Relaxed structures from a DFT study of the reaction O-H* + Ir(acac)3 → O-Ir(acac)2* + Hacac (first ligand exchange) on hydroxylated α-Al2O3(0001), with 15.3 bridging OH per nm²

They can include metastable forms and reference structures, such as a clean host or a free molecule. Learned potentials proposed many of the starting structures, and made any amorphous part.

A slab (Al49C10H34IrO88), relaxed in r2SCAN+rVV10 with the first 35 atoms held:
182
Lattice="12.5758 0 0 -6.2879 10.891 0 0 0 27.5" pbc="T T F"
Al 0.001 0 6
Al 8.085 1.556 6
Al 3.594 3.112 6
Al -0.897 4.668 6
Al 7.187 6.224 6
Al 2.696 7.78 6
Al -1.796 9.335 6
O 11.002 0.59 6.137
O 1.299 1.069 6.137
O 3.871 1.453 6.137
O 6.511 2.146 6.137
O 9.383 2.625 6.137
O -0.621 3.009 6.137
O 2.019 3.702 6.137
O 4.892 4.181 6.137
O 7.464 4.565 6.137
O -2.472 5.258 6.137
O 0.401 5.737 6.137
O 2.972 6.121 6.137
O 5.612 6.814 6.137
O -4.091 7.293 6.137
O -1.519 7.677 6.137
O 1.121 8.369 6.137
O 3.994 8.848 6.137
O 6.565 9.233 6.137
O -3.37 9.925 6.137
O -0.498 10.404 6.137
O 2.074 10.789 6.137
Al 5.391 1.038 7.002
Al 0.899 2.594 7.002
Al 8.984 4.149 7.002
Al 4.492 5.705 7.002
Al 0.001 7.261 7.002
Al -4.49 8.817 7.002
Al 3.594 10.373 7.002
Al 2.694 0.519 7.277
Al 10.778 2.074 7.28
Al 6.291 3.632 7.284
Al 1.799 5.19 7.28
Al -2.696 6.741 7.281
Al 5.391 8.298 7.283
Al 0.902 9.854 7.281
O 4.277 0.066 8.28
O 6.787 0.556 8.279
O 9.597 0.93 8.277
O -0.222 1.627 8.273
O 2.299 2.122 8.276
O 5.103 2.485 8.279
O 7.868 3.177 8.277
O 10.383 3.671 8.277
O 0.613 4.049 8.284
O 3.374 4.735 8.281
O 5.892 5.228 8.28
O 8.701 5.599 8.279
O -1.11 6.29 8.285
O 1.4 6.782 8.283
O 4.211 7.157 8.278
O 6.974 7.844 8.283
O -3.089 8.334 8.271
O -0.278 8.712 8.281
O 2.479 9.397 8.282
O 4.992 9.891 8.279
O -4.776 10.271 8.28
Al 3.596 3.12 9.148
Al -1.791 9.326 9.135
Al 12.565 0.001 9.156
Al 8.086 1.555 9.151
Al -0.908 4.67 9.152
Al 7.193 6.219 9.167
Al 2.704 7.778 9.155
Al 5.398 1.041 9.608
Al 0.885 2.619 9.593
Al 8.976 4.152 9.616
Al 4.508 5.71 9.617
Al 0.006 7.256 9.62
Al -4.499 8.798 9.606
Al 3.59 10.371 9.619
O 1.088 0.997 10.426
O 4.715 4.063 10.449
O -3.166 9.81 10.426
O 8.353 0.114 10.462
O 11.189 0.467 10.471
O 3.854 1.665 10.469
O 6.693 2.035 10.46
O 9.195 2.512 10.45
O -0.624 3.231 10.474
O 2.203 3.58 10.487
O 7.465 4.789 10.469
O -2.28 5.146 10.466
O 0.229 5.621 10.484
O 2.982 6.349 10.459
O 5.805 6.713 10.469
O 8.307 7.181 10.468
O -1.515 7.895 10.467
O 1.308 8.253 10.479
O 3.814 8.746 10.476
O 6.584 9.466 10.474
O -0.692 10.303 10.483
Al 2.641 0.49 11.222
Al 10.751 2.052 11.374
Al 6.306 3.632 11.436
Al 1.831 5.19 11.373
Al -2.69 6.736 11.413
Al 5.406 8.308 11.406
Al 0.908 9.85 11.406
Al 8.045 1.572 11.719
Al 3.654 3.141 11.723
Al -0.913 4.674 11.717
Al 2.685 7.801 11.732
Al -1.802 9.343 11.701
Al 0.022 0.028 11.764
Al 7.163 6.232 11.751
O -4.688 10.575 12.548
O 4.093 0.047 12.624
O 6.91 0.443 12.592
O 9.575 1.075 12.555
O -0.508 1.529 12.632
O 5.141 2.641 12.571
O 7.685 3.089 12.612
O 10.511 3.558 12.587
H 8.428 3.711 12.649
O 0.635 4.149 12.629
O 3.185 4.658 12.596
O 6.028 5.114 12.584
O 8.721 5.778 12.572
O -1.305 6.186 12.636
O 1.563 6.643 12.619
O 4.225 7.335 12.578
O 6.787 7.776 12.634
O -2.955 8.257 12.554
H 7.536 8.398 12.63
O -0.284 8.883 12.576
O 2.268 9.315 12.638
O 5.188 9.783 12.638
H 4.833 0.701 12.651
O 2.5 2.083 12.714
H 3.947 5.261 12.661
H -0.576 6.826 12.674
H 3.008 9.945 12.673
H 0.097 2.262 12.771
H 1.737 2.671 12.869
H 1.995 6.363 13.431
H 7.223 0.232 13.475
H 9.747 1.321 13.463
H 5.23 2.882 13.518
H -1.774 3.314 13.467
H 0.732 4.57 13.488
H 6.121 4.838 13.514
H 8.903 5.954 13.494
H 4.398 7.572 13.488
H -2.839 8.19 13.504
H -0.119 9.102 13.493
H 5.597 9.517 13.469
Ir 2.657 0.522 14.029
O 5.666 3.85 14.963
O -3.529 9.639 14.953
O 1.088 1.149 15.08
O 3.98 1.611 15.144
H 7.549 7.138 15.147
H 11.135 1.452 15.366
C -4.546 9.159 15.561
C 0.32 0.33 15.69
H -3.416 7.37 15.87
C 8.121 7.7 15.894
C 6.864 9.862 15.899
C 5.913 3.529 16.145
C 11.629 0.947 16.199
H 7.778 4.565 16.286
C 4.388 1.549 16.352
H 6.103 9.299 16.424
H 10.956 0.212 16.634
C 5.339 2.442 16.849
H -0.714 1.708 16.948
C 6.892 4.404 16.905
H 7.694 7.48 16.871
H -2.124 10.39 16.893
H 6.43 5.38 17.07
H 2.75 0.483 17.214
C 3.841 0.479 17.252
H 5.637 2.308 17.88
H 7.185 3.989 17.868
H 4.17 0.611 18.281

A slab (Al49C10H34IrO88), relaxed in r2SCAN+rVV10 with the first 35 atoms held:
182
Lattice="12.5758 0 0 -6.2879 10.891 0 0 0 27.5" pbc="T T F"
Al 0.001 0 6
Al 8.085 1.556 6
Al 3.594 3.112 6
Al -0.897 4.668 6
Al 7.187 6.224 6
Al 2.696 7.78 6
Al -1.796 9.335 6
O 11.002 0.59 6.137
O 1.299 1.069 6.137
O 3.871 1.453 6.137
O 6.511 2.146 6.137
O 9.383 2.625 6.137
O -0.621 3.009 6.137
O 2.019 3.702 6.137
O 4.892 4.181 6.137
O 7.464 4.565 6.137
O -2.472 5.258 6.137
O 0.401 5.737 6.137
O 2.972 6.121 6.137
O 5.612 6.814 6.137
O -4.091 7.293 6.137
O -1.519 7.677 6.137
O 1.121 8.369 6.137
O 3.994 8.848 6.137
O 6.565 9.233 6.137
O -3.37 9.925 6.137
O -0.498 10.404 6.137
O 2.074 10.789 6.137
Al 5.391 1.038 7.002
Al 0.899 2.594 7.002
Al 8.984 4.149 7.002
Al 4.492 5.705 7.002
Al 0.001 7.261 7.002
Al -4.49 8.817 7.002
Al 3.594 10.373 7.002
Al 2.695 0.521 7.282
Al 10.779 2.073 7.283
Al 6.287 3.628 7.283
Al 1.8 5.185 7.281
Al -2.695 6.745 7.275
Al 5.389 8.3 7.279
Al 0.9 9.854 7.281
O 4.276 0.069 8.278
O 6.79 0.559 8.281
O 9.595 0.936 8.283
O -0.22 1.627 8.283
O 2.295 2.115 8.279
O 5.108 2.488 8.283
O 7.868 3.176 8.29
O 10.377 3.673 8.283
O 0.615 4.046 8.283
O 3.38 4.73 8.283
O 5.894 5.218 8.281
O 8.696 5.596 8.281
O -1.113 6.284 8.274
O 1.403 6.779 8.28
O 4.212 7.151 8.28
O 6.964 7.847 8.271
O -3.093 8.34 8.274
O -0.275 8.715 8.267
O 2.483 9.399 8.281
O 4.991 9.897 8.276
O -4.78 10.272 8.275
Al -0.894 4.667 9.142
Al 7.176 6.226 9.139
Al 12.57 0.005 9.156
Al 8.084 1.548 9.16
Al 3.592 3.106 9.159
Al 2.708 7.776 9.157
Al -1.786 9.344 9.151
Al 5.385 1.033 9.621
Al 0.892 2.597 9.625
Al 8.977 4.138 9.607
Al 4.486 5.694 9.621
Al 0.027 7.263 9.592
Al -4.503 8.839 9.598
Al 3.592 10.367 9.616
O 8.275 7.172 10.417
O -1.499 7.908 10.398
O 8.358 0.11 10.47
O 11.178 0.476 10.469
O 1.106 0.963 10.465
O 3.866 1.676 10.469
O 6.695 2.025 10.484
O 9.189 2.524 10.49
O -0.653 3.24 10.46
O 2.204 3.595 10.469
O 4.717 4.071 10.48
O 7.487 4.772 10.507
O -2.297 5.171 10.475
O 0.203 5.638 10.478
O 2.972 6.337 10.472
O 5.803 6.681 10.466
O 1.32 8.252 10.458
O 3.82 8.735 10.467
O 6.561 9.458 10.455
O -3.187 9.815 10.454
O -0.69 10.295 10.471
Al -2.699 6.83 11.214
Al 2.691 0.518 11.396
Al 10.769 2.074 11.405
Al 6.294 3.612 11.418
Al 1.8 5.181 11.429
Al 5.411 8.288 11.386
Al 0.887 9.824 11.395
Al 12.551 0.025 11.731
Al 8.046 1.522 11.734
Al 3.569 3.132 11.733
Al -0.903 4.685 11.708
Al 7.183 6.223 11.72
Al 2.693 7.79 11.73
Al -1.849 9.335 11.757
O 0.607 4.246 12.548
O -2.981 8.163 12.506
O -0.281 8.842 12.523
O 6.924 0.394 12.617
O 9.602 1.117 12.581
O -0.464 1.543 12.603
O 2.426 2.009 12.595
O 5.107 2.65 12.58
O -2.098 3.654 12.648
O 3.177 4.652 12.637
H 9.23 4.913 12.637
O 6.097 5.097 12.636
O -1.27 6.282 12.629
O 1.538 6.683 12.598
H -0.501 6.894 12.61
O 4.239 7.307 12.566
O 6.804 7.751 12.583
H 7.58 8.342 12.613
O 2.282 9.307 12.629
O 5.155 9.761 12.613
O -4.768 10.442 12.561
O -2.233 10.869 12.637
H 4.814 0.585 12.652
H 0.278 2.152 12.738
O 7.622 3.003 12.694
H 3.916 5.282 12.664
O 8.805 5.8 12.659
H 3.033 9.923 12.653
H 8.459 3.448 12.854
H 7.31 0.082 13.439
H 5.554 9.487 13.443
H 9.822 1.332 13.488
H 2.728 1.75 13.468
H 5.27 2.895 13.49
H -1.717 3.526 13.544
H 0.648 4.114 13.504
H 6.461 4.863 13.493
H 1.798 6.387 13.473
H 4.396 7.558 13.476
H -0.17 8.874 13.475
H -4.523 10.559 13.479
Ir -2.671 6.902 14.019
O -0.337 3.3 14.915
O -4.283 7.475 15.028
O -1.469 8.187 14.994
H -0.769 10.879 14.985
O -2.187 5.298 15.194
C -1.946 9.23 15.576
H 6.122 8.237 15.741
C -4.355 8.582 15.652
C -3.285 9.456 15.891
H 6.585 9.955 15.888
C -0.922 10.278 15.889
C -0.389 3.301 16.164
C 6.85 8.93 16.159
H 0.027 9.813 16.156
H 0.615 1.428 16.39
H -3.517 10.38 16.407
C -2.053 5.125 16.453
H 5.042 0.051 16.688
H 1.592 2.83 16.807
C 0.591 2.398 16.891
C -1.249 4.102 16.955
H 8.729 6.009 17.186
H -2.454 7.074 17.233
H 6.813 8.869 17.249
C -2.776 6.043 17.396
H 0.357 2.265 17.947
H -1.205 3.986 18.03
H -2.599 5.775 18.436
